First-principles data

Al6As5Sb (No. 115) / r2SCAN+rVV10 / calculated band gap 1.35 eV
PbO2 (No. 87), [110] axis strained uniaxially by -1.5% / DSH+SOC / calculated band gap 2.27 eV [measured: unstrained PbO2 (β, P42/mnm): optical gap 1.7 eV]
Rb3InP2 (No. 72) / MACE-MPA-0 (machine-learned potential) / volume 35.4 Å³ per atom
Hf2GaSb3 (No. 115), at 3 gigapascals / PET-MAD-S 1.6 (machine-learned potential) / lowest optical phonon at the zone centre (negative if imaginary) 71.62 cm⁻¹